When the aqueous cleavage of the Si-N bond of Si(NH2)3-N(CH3)2 (a cluster model of SiCN) by OH⁻ (3 further explicit waters, etchant at 1 mol/L, associative path) is calculated with LC-ωPBE-D3(BJ)/SMD//B3LYP-D4 (remark: this method missed its lab check; ωB97M-V's Si-N barriers are far below those from measured etch rates), the ΔG‡ at 25 °C (maximum rise in G from the reactants or any prior minimum) is 71.8 kJ mol⁻¹ and the per-bond log10 TST rate (rate in s⁻¹) for 1 M etchant at T = 25 °C is 0.2.

We ran r²SCAN on an O vacancy with 2 N in place of 2 O beside it near the interface of amorphous Al2O3 on amorphous InGaZn4O7 (0.1 Å into the amorphous Al2O3 from interface 1) (remark: one site in one model; one charge is only metastable; the defect moves or rebonds away from this site; includes a wider rearrangement of the stack; the same calculation in HSE06 missed its lab check) and found that its +2/+1 trap level above the valence band edge of amorphous InGaZn4O7 is 1.34 eV.

We ran r²SCAN on wurtzite AlN with Er on 50% of the cation sites (stress-free, one quasi-random Al24Er24N48 cell, uniform polarization reversal through the layered hexagonal structure) (remark: the same calculation in r2SCAN+rVV10 missed its lab check; real films switch at far lower fields) and found that its intrinsic switching field from the maximum slope of the energy path, forward is 14.7 MV/cm and its intrinsic coercive field from the maximum slope of the switching path, backward is 15.1 MV/cm.

We ran scalar-relativistic r2SCAN on an isolated pair of neutral Mn and Zn atoms (lowest electronic state found, positive if the Zn end is positive) and found that its μ at 0.25 Å separation is -1.26 D, its μ at 0.3 Å separation is -0.46 D, its μ at 0.35 Å separation is -2.24 D, its μ at 0.4 Å separation is -2.75 D, its μ at 0.45 Å separation is -2.77 D and its μ at 0.5 Å separation is -2.37 D.

When H⁻ formation from gaseous TiH2Cl2 by electron-induced ion-pair dissociation, leaving TiHCl2⁺ is calculated with PBE0-D3(BJ)//ωB97X-D3(BJ) (remark: not checked against measurements; a ground state's spin is unsure), the thermochemical reaction threshold ΔE(0 K) is 10.19 eV.

When Cr on Ti's site in tetragonal PbTiO3 in P4mm is calculated with G₀W₀@r2SCAN + r2SCAN relaxation energies (remark: less sure for a partly filled d or f shell; a charge may not be stable; the host's gap is unsure; not converged with the cell's size; not checked against measurements), the (2+/1+) CTL above the VBM is 0.41 eV.

When dimethylbis(methylcyclopentadienyl)hafnium adsorbed on a full inhibitor layer of aniline (bound by aniline + OH* → C6H6N* + H2O; 4.2 per nm²), less one molecule per cell, on amorphous HfO2 with 6.7 OH/nm² (1.19 nm² surface unit cell) is calculated with optB88-vdW//r2SCAN+rVV10 (remark: not checked against measurements; one patch of a glass that a learned potential made), the molecular adsorption energy, E(surface + molecule) − E(surface) − E(molecule) is -1.05 eV.

We ran LDA on an α-In2Se3-type monolayer of In2Se3 at the transition state of uniform reversal with its dipole opposite to the polar form's (the polar form is taken with its fourfold metal below and sixfold above, in an applied vertical field D/ε0, positive upward, atoms held fixed) (remark: not checked against measurements) and found that its total energy referenced to the polar configuration, both at 2 V/nm is 4.2 meV per 5-atom cell.

When a Zn atom (bonded to 4 O; 2.87 Å from the defect) at an O vacancy holding one H (charge -1; as H on metal; the missing O was bonded to 1 In and 3 Zn; nearest metals Zn at 1.5 Å, Zn at 1.7 Å, Zn at 1.8 Å, Zn at 2.6 Å and Zn at 2.9 Å) in amorphous InZnO_x (In/Zn = 1/3) is calculated with LAK on r2SCAN geometries (remark: such values missed their lab check; a learned potential made the glass; metals trap two of the electrons, and in HSE06 such forms are almost never as stable as charge +1), the ⁶⁷Zn quadrupolar coupling constant C_Q is -21.0 MHz.

When an O atom (bonded to 2 In and 2 Ga at 1.87 to 2.62 Å) in amorphous InGaO_x (In/Ga = 2/1) (melt-quench model no. 2, without defects) is calculated with r²SCAN (remark: such values missed their lab check; a learned potential made the glass), the ¹⁷O quadrupolar coupling constant C_Q is -3.17 MHz and the EFG asymmetry parameter η is 0.53.

We ran transition-state theory on rev-vdW-DF2//r2SCAN+rVV10 on the reaction Mg(C5H5)2(g) → MgC5H5* + C5H5* (dissociative adsorption; MgC5H5 goes to the In atom and C5H5 to the P atom) at two top atoms that surface each other across a trough (bare In and bare P) on clean InP(110) (1.47 nm² cell) (remark: r2SCAN+rVV10 missed its lab check on barriers; a lower path may exist) and found that its log10 k_int (k_int in s⁻¹, from an intermediate) at 400 °C is 3.5, its log10 k_int (k_int in s⁻¹, from an intermediate) at 550 °C is 5.0 and its log10 k_int (k_int in s⁻¹, from an intermediate) at 700 °C is 6.0.

When an ordered monolayer of the aminosilane C22H49NSi (O-H* + R-SiMe2(NMe2) → O-SiMe2R* + HNMe2, R = octadecyl) on 4H-SiC(0001), with one OH on each top Si atom (3.05 molecules per nm², 1 per cell) is calculated with optB88-vdW on rev-vdW-DF2 geometries (remark: not checked against measurements; on the hexagonally stacked one of this polytype's two terraces), the reaction energy per molecule relative to the uncoated surface and gas-phase molecules (negative = favorable) is -2.07 eV.

When the gas-phase reaction AsMe3 + H2O → AsMe2(OH) + CH4 is calculated with PBE0-D3(BJ) (remark: not checked against measurements; the barrier from the reactants' complex may be much higher), the ΔH^‡ at 298 K for one step, referenced to isolated reactants is 239.5 kJ mol⁻¹ and the entropy of activation at 298 K and 1 bar (elementary step, from separated reactants) is -137 J/(mol K).

We ran PBEsol on rescaled r2SCAN geometries on a neutral Si vacancy in orthorhombic titanium silicide (TiSi2) in #63 (minimum over inequivalent Si sites, μ_Si from pure Si) (remark: not checked against measurements) and found that its E_form is 1.13 eV.

We ran r2SCAN-D4//ωB97X-D3(BJ) on the gas-phase dissociation GaMe2(OH) → GaMe2 + OH (remark: not checked against measurements) and found that its BDE at 0 K is 4.53 eV.

When the gas-phase dissociative electron attachment e⁻ + GeH2I → GeH2⁻ + I is calculated with r2SCAN-D4//ωB97X-D3(BJ) (remark: not checked against measurements), the thermochemical reaction threshold ΔE(0 K) is 0.80 eV.

We ran HSE06 on a Zn-for-Si substitution in orthorhombic N2OSi2 in #36 (charge 0, spin 1, about C1 symmetry, nucleus: O with 2 Si at 1.61 to 1.64 Å, 2.66 Å from the atom with the most spin) and found that its isotropic ¹⁷O hyperfine constant A_iso is -5.13 MHz, its ¹⁷O anisotropic hfi parameter (A∥ − a)/2 is -1.85 MHz, its ¹⁷O quadrupolar coupling constant CQ is -5.22 MHz, its EFG asymmetry parameter η is 0.17, its net unpaired spin inside the atomic Voronoi polyhedron is 0.019 electrons and its net s-electron spin within the atom's projector augmented-wave sphere is 0.001 electrons.

We ran r²SCAN on an As dangling bond (backed by one Al, one Ga and one In) with added OH near the interface of Al2O3 on As-terminated In0.5Ga0.5As(001) (interface 2: In0.5Ga0.5As(001)/Al2O3, lower In0.5Ga0.5As face, As termination, 0.8 Å into In0.5Ga0.5As) (remark: one site in one model; the site was built around H, so may be tight; a lower structure may be missing; the passivant doesn't stay bonded at the defect; the defect moves or rebonds away from this site; not checked against measurements) and found that its E_bind (>0 = bound) relative to free OH•, charge -1 before and after is 3.68 eV and its binding energy (positive if bound) relative to a free OH radical (Fermi level at the CBM of In0.5Ga0.5As) is 3.68 eV.

When a Cl atom (in AlCl2; bonded to Al, and to Al of the surface) of reacted AlCl3 (split into AlCl2 (on Al and F) and Cl (on Al)) on AlN(0001) with 0.75 F per top-layer Al atom (adsorbate coverage of 1.00 per nm²) is calculated with r2SCAN+rVV10 (remark: the slab has an unscreened polarization field; other products may be lower), the chlorine–aluminum bond length is 2.20 angstrom, the adsorbate–substrate bond distance d(Cl–Al) is 2.30 angstrom and the z coordinate relative to the highest non-hydrogen atom of the slab without adsorbate is 0.5 angstrom.

We ran DD-PBE0 on HSE06 geometries on Mg on Si's site next to N on O's site in alpha-quartz SiO2 in P3221 (charge +1, spin 1, about C1 symmetry, nucleus: N with 1 O at 1.25 Å and 1 Si at 1.93 Å, part of the defect and with the most spin) and found that its isotropic hyperfine parameter A_iso of ¹⁴N is 57.4 MHz, its axial part b of the ¹⁴N hyperfine interaction (A∥ = a_iso + 2b) is -20.3 MHz, its CQ(¹⁴N) is 2.69 MHz and its net unpaired spin inside the atomic Voronoi polyhedron is 1.423 electrons.

When the gas-phase protolysis RuCp2 + HI → RuCpI + CpH is calculated with PW6B95-D3(BJ)//ωB97X-D3(BJ) (remark: the same calculation in ωB97M-V missed its lab check on activation energies; the saddle lies below the separated products), the activation enthalpy at 298 K relative to the separated reactants on the singlet surface is 115.1 kJ mol⁻¹.

When polar orthorhombic (Pca21) Hf0.5Zr0.5O2 ((111) film, -3% epitaxial strain, one Hf16Zr16O64 SQS supercell) is calculated with r2SCAN+rVV10, the crystallographic density is 8.570 g/cm³ and the effective polar phonon wavenumber is 327 cm^-1.

We ran ωB97X-D3(BJ) on gaseous BCl2(dmp)⁺ (doublet, cation of: dichloro(3-dimethylaminopropyl)borane) and found that its Hirshfeld partial charge on boron is 0.15 e, its Hirshfeld charge on each Cl atom is 0.00 e, its Hirshfeld charge on the 3-dimethylaminopropyl ligand is 0.85 e, its Hirshfeld spin population ρ_spin(B) is 0.12, its Hirshfeld spin density on each chlorine atom is 0.09 and its Hirshfeld spin population on the 3-dimethylaminopropyl ligand is 0.70.

When an O atom (bonded to 3 In; 3.31 Å from the defect) at an O vacancy holding two H (charge +2; as one H on metal and a hydroxyl; the missing O was bonded to 2 In and 2 Zn; nearest metals Zn at 1.9 Å, In at 2.2 Å, In at 2.2 Å, Zn at 2.6 Å and Zn at 3.5 Å) in In-Ga-Zn oxide (amorphous, 2:1:1 metal atomic ratio) is calculated with HSE06 on r2SCAN geometries (remark: such values missed their lab check; a learned potential made the glass), the ¹⁷O quadrupolar coupling constant C_Q is 4.19 MHz.

When an O atom (neighbours Ga at 1.85 Å (which has 4 O), Ga at 1.85 Å (4 O), Zn at 1.89 Å (3 O); 2.84 Å from the defect) at an O vacancy (charge 0; the missing O was bonded to 2 Ga and 1 Zn; nearest metals Ga at 1.5 Å, Ga at 1.8 Å, Zn at 2.7 Å, Ga at 3.4 Å and Zn at 3.5 Å) in In-Ga-Zn oxide (amorphous, 1:3:2 metal atomic ratio) (convolved with a 1 eV broadening function, energies calibrated on the observed peak of ZnO) is calculated with r2SCAN with a full core hole (remark: such values missed their lab check; a learned potential made the glass), the oxygen K-edge photoabsorption onset (defined by σ reaching 0.25 Mb) is 532.98 eV, the normalized first moment of the O K-edge XAS spectrum over 528–548 eV is 538.73 eV, the E_peak (O K-edge XAS, peak 1 of 2) is 535.5 eV and the hν at the 2nd of 2 O K-edge absorption maxima is 547.1 eV.

When a divacancy (V2) (V_{Ge}–V_{Ge}) in Ge (at the measured lattice, charge -1, spin 1/2, about Cs symmetry, nucleus: Ge with 3 Ge at 2.48 to 2.50 Å, 3.42 Å from the atom with the most spin) is calculated with r2SCAN on HSE06 geometries (remark: this charge is never the stable one; may be spin-contaminated), the net unpaired spin inside the atomic Voronoi polyhedron is 0.043 electrons.

We ran r2SCAN + T-matrix and Boltzmann transport on a Na-for-Zn substitution in zinc oxide (ZnO) (charge state -1, free-carrier scattering neglected, directionally averaged) (remark: this method missed its lab check on dopants that give free carriers; the defect's scattering is probably a little low) and found that its defect density threshold for 10% suppression of κph at T = 300 K is 5e+19 per cm³ and its defect density threshold for 50% suppression of κph at T = 300 K is 6.1e+20 per cm³.

We ran B3LYP-D4/C-PCM on the second transition state in the aqueous cleavage of the Si-O bond of Si(OH)3-OSi(OH)3 (a cluster model of SiO2) by HF with HCl (3 further explicit waters, etchant at 1 mol/L, its parts already together, associative path; at this point: H transfer) and found that its interatomic distance r(Si-O) for the bond to the departing group is 1.817 angstrom and its magnitude of the imaginary vibrational frequency is 182 cm^-1.

When 1/3[-1-123](11-22) slip in hexagonal Ru in #194 is calculated with PBEsol on r2SCAN geometries (remark: not checked against measurements), the γus (normal relaxation only) is 2644 mJ/m².

When the bound vacancy–oxygen pair in cubic Pt in #225 (equilibrium vacancies, 1 bar O2, compound formation excluded) is calculated with PBEsol on rescaled r2SCAN geometries (remark: not checked against measurements; run without spin, though r2SCAN would give the crystal moments), the common logarithm of the equilibrium O-to-host atom ratio in solid solution at 100 °C is -22.0, the common logarithm of the equilibrium O-to-host atom ratio in solid solution at 400 °C is -13.9 and the common logarithm of the equilibrium O-to-host atom ratio in solid solution at 800 °C is -10.1.

When the reaction NH3(g) → NH2* + H* (dissociative adsorption) at two neighbouring top atoms (bare Si and bare Si) on H-covered Si(111) surface, apart from the reacting sites (surface cell area 1.15 nm²) is calculated with rev-vdW-DF2//r2SCAN+rVV10 (remark: not checked against measurements), the adsorption energy prior to reaction, negative for binding is -1.52 eV and the E(product) − E(separated reactants) is -2.52 eV.

We ran binary-encounter-Bethe (BEB) theory on Hartree-Fock orbitals with an ωB97M-V threshold on gaseous BeS (name: beryllium monosulfide) (remark: not checked against measurements) and found that its Maxwellian EII rate coefficient at kT_e = 2 eV is 6.4e-16 m³/s, its Maxwellian EII rate coefficient at kT_e = 3 eV is 4e-15 m³/s, its Maxwellian EII rate coefficient at kT_e = 5 eV is 1.9e-14 m³/s and its Maxwellian EII rate coefficient at kT_e = 10 eV is 7.4e-14 m³/s.